Simulation summary

The (Mg_Al + Zn_Al) complex in alpha-Al2O3 (ground-state structure at each charge state q) was studied in DD-r2SCAN (remark: the supercell may bias an open shell's anisotropy; not checked against measurements), where its rate of change of the formation energy with equibiaxial tensile strain in (001), charge +1, Fermi level at the top of the valence band equals -283 meV/%, its lowest slope of formation energy vs. tensile strain among defect orientations, uniaxial stress along [100], charge +1, Fermi level at the valence band maximum equals -120 meV/% and its maximum strain derivative of the defect formation energy over orientations, uniaxial tension along [100], charge state +1, Fermi level at the VBM equals -90 meV/%.